First-principles data

- VIrGe [F-43m]: r²SCAN with the gap of HSE06, with independent particles film's extinction coefficient k at 365 nm 2.19, film's refractive index n at 365 nm 2.70
- AlSiCN [R3m], temperature: 300, grain: 20, mass of: C, mass: 14.0: Boltzmann equation in r²SCAN, with C's mass set to 14 share of the lattice thermal conductivity that is tunnelling between modes at 300 K by the Boltzmann equation in r2SCAN, with one element's mass changed 0.22 %, share of the heat-carrying phonons' scattering that is by four-phonon collisions at 300 K by the Boltzmann equation in r2SCAN, with one element's mass changed 1.5 %, free path beyond which half of the heat is carried at 300 K by the Boltzmann equation in r2SCAN, with one element's mass changed 204.7 nm, lattice thermal conductivity along a at 300 K by the Boltzmann equation in r2SCAN, with one element's mass changed 273.85 W/(m K), lattice thermal conductivity along b at 300 K by the Boltzmann equation in r2SCAN, with one element's mass changed 273.85 W/(m K), lattice thermal conductivity along c at 300 K by the Boltzmann equation in r2SCAN, with one element's mass changed 221.12 W/(m K)
- RbRh5S8 [C2/m], temperature: 600, bands: hse06, carriers: holes, doping: 19: r²SCAN's bands fitted to HSE06's (with spin-orbit coupling) band gap of the bands used, in HSE06 with spin-orbit coupling 1.42 eV
- Ta10Ga5GeC2 [Amm2]: DFT-r2SCAN volume 15.1 Å³/atom
- Ca3PbS4 [I4/mmm]: r²SCAN+rVV10 density 3.97 g/cm³, energy above competing phases 17 meV/atom, cohesive energy 4.77 eV/atom
- Ta2CAs2 [R-3m]: Meep, on r²SCAN wire-grid extinction ratio at 193 nm 21.2 dB, wire-grid transmittance at 193 nm 32 %
- Ac2InN3 [Pnma]: DFT-r2SCAN volume 18.0 Å³/atom
- Li2MgSe2 [R3m]: r²SCAN+rVV10 formation energy -1.39 eV/atom